Na_Mo substitutional defect in amorphous MoN, averaged over sites
functional: RPBE on r²SCAN geometries
remark: not checked against measurements; a learned potential made the glass; some hops end in hardly any well; only 1 site gave a value; sites were chosen for an easy hop of the host's atom
excess activation energy of vacancy-mediated hopping over Mo's own (hop barrier difference less vacancy binding): -2.07 eV